Q: What does r²SCAN+rVV10 give for the reaction Si-H + HCl → Si-Cl + H2 of one molecule with one Si-H bond in silicon (amorphous, hydrogenated, 10 at.% H, cell formula H12Si108) (for a typical Si–H bond of 1.5 Å, d(Si–H) = 1.50 Å and d(Si–Si) = 2.38, 2.39, 2.41 Å at the attacked Si, departing H coordinated to 1 Si) (remark: this method missed its lab check on reaction energies; a learned potential made the glass; some cells of the glass have a lower form)?
A: The ΔG_r (byproduct removed to the gas phase, T = 25 °C, p_i = 1 bar for every gas) is -0.20 eV, the ΔG_r (byproduct removed to the gas phase, T = 400 °C, p_i = 1 bar for every gas) is -0.10 eV and the ΔG_r (byproduct removed to the gas phase, T = 900 °C, p_i = 1 bar for every gas) is 0.00 eV.

Task: estimate the r²SCAN+rVV10 result for the reaction Si-O + CH3OH → Si-OCH3 + H-O of one molecule with one Si-O bond in organosilicate glass (SiCOH) with 25% of its bridges as Si-CH2-Si (Si32C16O48H32 model) (single site chosen for a low-energy transition state: bond length 1.64 Å, Si under attack with 3 O and 1 C neighbors, departing O with 2 Si neighbors and a bond angle of 131°) (remark: this method missed its lab check on reaction energies; the glass is a bond-switching model).
Answer: reaction free energy (25 °C, 1 bar of each gas) 0.90 eV, reaction free energy (400 °C, 1 bar of each gas) 1.61 eV and reaction free energy (900 °C, 1 bar of each gas) 2.51 eV

Task: estimate the r²SCAN+rVV10 result for the reaction La-O + HBr → La-Br + H-O of one molecule with one La-O bond in amorphous La2Si2O7 (at one 2.4 Å bond picked for a low transition state, with the attacked La bonded to 9 O, and the leaving O to 1 Si and 2 La at angles of 103° and 134° to the bond) (remark: this method missed its lab check on reaction energies; a learned potential made the glass; other bonds change too; the search is unsure in glasses with a metal; the molecule falls apart with no barrier; the attacked bond doesn't fully break).
Answer: reaction free energy (25 °C, 1 bar of each gas) -0.98 eV, reaction free energy (400 °C, 1 bar of each gas) -0.39 eV and reaction free energy (900 °C, 1 bar of each gas) 0.37 eV

Task: estimate the r²SCAN+rVV10 result for the reaction P=O + H2 → P(H)-OH of one molecule with one P=O bond in phosphosilicate glass with one P to eight Si (modelled as Si32P4O74) (at one 1.45 Å bond picked as typical, with the attacked P bonded to O at 1.45, O at 1.55, O at 1.58 and O at 1.58 Å, and the double bond's O to 1 P) (remark: this method missed its lab check on reaction energies; the glass is a bond-switching model).
Answer: reaction free energy (25 °C, 1 bar of each gas) 1.30 eV, reaction free energy (400 °C, 1 bar of each gas) 1.80 eV and reaction free energy (900 °C, 1 bar of each gas) 2.47 eV

Q: What does r²SCAN+rVV10 give for the reaction Si-O + HCl → Si-Cl + H-O of one molecule with one Si-O bond in a-SiO2 (normal density, bond-switching model) (attack on the Si of an SiO4 unit at one 1.64 Å bond chosen for a low saddle point, leaving O shared by 2 Si with a bridging angle of 113°) (remark: this method missed its lab check on reaction energies; the glass is a bond-switching model)?
A: The reaction free energy (25 °C, 1 bar of each gas) is 0.91 eV, the reaction free energy (400 °C, 1 bar of each gas) is 1.47 eV and the reaction free energy (900 °C, 1 bar of each gas) is 2.17 eV.

Q: What does r²SCAN+rVV10 give for the reaction Si-O + H2O → Si-OH + H-O of one molecule with one Si-O bond in glassy TiSi2O6 (local geometry of one site picked for a low-energy final state: 1.64 Å bond from the attacked Si (4 O ligands) to the leaving O (bound to 1 Si and 1 Ti, 140° apart)) (remark: this method missed its lab check on reaction energies; a learned potential made the glass; the search is unsure in glasses with a metal)?
A: The reaction free energy (25 °C, 1 bar of each gas) is -0.61 eV, the reaction free energy (400 °C, 1 bar of each gas) is -0.01 eV and the reaction free energy (900 °C, 1 bar of each gas) is 0.74 eV.

Task: estimate the r²SCAN+rVV10 result for the reaction Si-Si + CH3OH → Si-OCH3 + H-Si of one molecule with one Si-Si bond in hydrogenated amorphous silicon carbide (SiC:H) with 42% H (modelled as Si40C44H60) (at one 2.47 Å bond picked as typical, with the attacked Si bonded to 3 C and 1 Si, and the leaving Si to 3 C and 1 Si at angles of 94°, 119° and 126° to the bond) (remark: this method missed its lab check on reaction energies; the glass is a bond-switching model).
Answer: reaction free energy (25 °C, 1 bar of each gas) 1.37 eV, reaction free energy (400 °C, 1 bar of each gas) 2.16 eV and reaction free energy (900 °C, 1 bar of each gas) 3.17 eV

Q: What does r²SCAN+rVV10 give for the reaction Si-O + H2 → Si-H + H-O of one molecule with one Si-O bond in glassy MgSiO3 (breaking one 1.62 Å bond picked to give a low-energy product, where the target Si has 4 bonds to O and the outgoing O has 1 to Si and 2 to Mg, the breaking one meeting the others at 91° and 170°) (remark: this method missed its lab check on reaction energies; a learned potential made the glass; other bonds change too; the search is unsure in glasses with a metal)?
A: The reaction free energy (25 °C, 1 bar of each gas) is 0.89 eV, the reaction free energy (400 °C, 1 bar of each gas) is 1.36 eV and the reaction free energy (900 °C, 1 bar of each gas) is 1.98 eV.

Q: What does r²SCAN+rVV10 give for the reaction Hf-O + NH3 → Hf-NH2 + H-O of one molecule with one Hf-O bond in glassy HfAl2O5 (site: one bond selected for low TS energy, length: 3.89 Å, attacked Hf neighbours: 6 O, leaving O neighbours: 1 Al + 2 Hf, angles to the bond at O: 64°, 67°, 134°) (remark: this method missed its lab check on reaction energies; a learned potential made the glass; other bonds change too; the search is unsure in glasses with a metal; the attacked bond doesn't fully break; counted from a lower form of the glass)?
A: The reaction free energy (25 °C, 1 bar of each gas) is 0.14 eV, the reaction free energy (400 °C, 1 bar of each gas) is 0.80 eV and the reaction free energy (900 °C, 1 bar of each gas) is 1.63 eV.

Q: What does r²SCAN+rVV10 give for the reaction Ga-O + NH3 → Ga-NH2 + H-O of one molecule with one Ga-O bond in glassy Ga2O3 (attack on the Ga of an GaO4 unit at one 1.78 Å bond chosen for a low saddle point, leaving O shared by 2 Ga with a bridging angle of 140°) (remark: this method missed its lab check on reaction energies; a learned potential made the glass; other bonds change too; the search is unsure in glasses with a metal; the attacked bond doesn't fully break)?
A: The reaction free energy (25 °C, 1 bar of each gas) is -0.01 eV, the reaction free energy (400 °C, 1 bar of each gas) is 0.66 eV and the reaction free energy (900 °C, 1 bar of each gas) is 1.51 eV.

Task: estimate the r²SCAN+rVV10 result for the reaction La-O + CH3OH → La-OCH3 + H-O of one molecule with one La-O bond in glassy LaAlO3 (reacting bond 2.37 Å, picked for a low product, attacked La CN(O) = 6, leaving O CN(La) = 4, angles to the bond 96°/115°/138°) (remark: this method missed its lab check on reaction energies; a learned potential made the glass; other bonds change too; the search is unsure in glasses with a metal; the molecule splits at another bond first; the attacked bond doesn't fully break).
Answer: reaction free energy (25 °C, 1 bar of each gas) -0.67 eV, reaction free energy (400 °C, 1 bar of each gas) 0.10 eV and reaction free energy (900 °C, 1 bar of each gas) 1.09 eV

Task: estimate the r²SCAN+rVV10 result for the reaction Hf-O + H2 → Hf-H + H-O of one molecule with one Hf-O bond in glassy Hf2Si2O5N2 (for cleavage of one 2.21 Å bond selected for a low transition-state energy, where the attacked Hf has 6 O neighbors and the departing O has 3 Hf neighbors, with angles of 99° and 137° to the bond at that O) (remark: this method missed its lab check on reaction energies; a learned potential made the glass; other bonds change too; the search is unsure in glasses with a metal; the attacked bond doesn't fully break).
Answer: reaction free energy (25 °C, 1 bar of each gas) 0.71 eV, reaction free energy (400 °C, 1 bar of each gas) 1.21 eV and reaction free energy (900 °C, 1 bar of each gas) 1.87 eV

Q: What does r²SCAN+rVV10 give for the reaction B-O + H2S → B-SH + H-O of one molecule with one B-O bond in B- and P-doped silica glass with B:P:Si = 3:2:14 (simulated as Si28B6P4O75) (single representative site, bond length 1.38 Å, bond angle 142° at the leaving O, nearest neighbors 3 O for the attacked B and 1 B and 1 P for the leaving O) (remark: this method missed its lab check on reaction energies; the glass is a bond-switching model)?
A: The reaction free energy (25 °C, 1 bar of each gas) is 1.48 eV, the reaction free energy (400 °C, 1 bar of each gas) is 2.11 eV and the reaction free energy (900 °C, 1 bar of each gas) is 2.92 eV.

Q: What does r²SCAN+rVV10 give for the reaction Ge-Se + NH3 → Ge-NH2 + H-Se of one molecule with one Ge-Se bond in glassy GeSe2 (attack on the Ge of an GeSe4 unit at one 2.37 Å bond chosen for a low saddle point, leaving Se shared by 2 Ge with a bridging angle of 101°) (remark: this method missed its lab check on reaction energies; a learned potential made the glass)?
A: The reaction free energy (25 °C, 1 bar of each gas) is 0.59 eV, the reaction free energy (400 °C, 1 bar of each gas) is 1.11 eV and the reaction free energy (900 °C, 1 bar of each gas) is 1.73 eV.

Task: estimate the r²SCAN+rVV10 result for the reaction Ge-Ge + HF → Ge-F + H-Ge of one molecule with one Ge-Ge bond in amorphous GeSe (at one 2.55 Å bond picked as typical, with the attacked Ge bonded to 2 Se and 2 Ge, and the leaving Ge to 3 Se and 1 Ge at angles of 105°, 115° and 132° to the bond) (remark: this method missed its lab check on reaction energies; a learned potential made the glass).
Answer: reaction free energy (25 °C, 1 bar of each gas) 0.48 eV, reaction free energy (400 °C, 1 bar of each gas) 1.04 eV and reaction free energy (900 °C, 1 bar of each gas) 1.75 eV